Simulation summary

With rev-vdW-DF2, we obtain for Mo(C2H5)F* → Mo(C2H5)* + F* on Mo(110) (remark: this method puts whole depositions too far uphill) a ΔE of reaction with adsorbates at infinite separation of 0.51 eV.
Calculations on the reaction H2* → 2 H* on Ru(0001) precovered with 5.9 C2H5 per nm² (1.02 nm² cell) with RPBE//rev-vdW-DF2 (remark: not checked against measurements; a stray imaginary mode, so a lower structure may lie near; an adsorbed state may be short-lived) yield a ΔE of reaction with adsorbates at infinite separation of -0.96 eV.